Formula, Space group, Method, Shear modulus G [GPa], E [GPa]
orthorhombic ZnSiN2, Pna21, DFT-PBE, 117, 291
TiNi₂Zn, "Fm3̄m, No. 225", DFT-r2SCAN, 60.1, 162
YHf₄TaGa₄, "Pm, No. 6", DFT-r2SCAN, 71, 178
La₃B₁₂O₂, "I4/mmm, No. 139", DFT-PBE, 59, 157
Gd₃Ag₂Al₇, "R3̄m, No. 166", DFT-r2SCAN, 61, 149
KCd₃InO₅, "P2/m, No. 10", DFT-r2SCAN, 49, 131
V₅Si₃O, "P6₃/mcm, No. 193", DFT-PBE, 116, 291
TaV₄P₅, "P6̄m2, No. 187", DFT-r2SCAN, 124, 304
Ta₄Zn₃, "P6/mmm, No. 191", DFT-r2SCAN, 121, 298
LaNi₂, "P6/mmm, No. 191", DFT-PBE, 24, 66
HfTa₅SnSb, "Pmm2, No. 25", DFT-r2SCAN, 44, 122
NaSrLaH6, P3, DFT-r2SCAN, 27.5, 66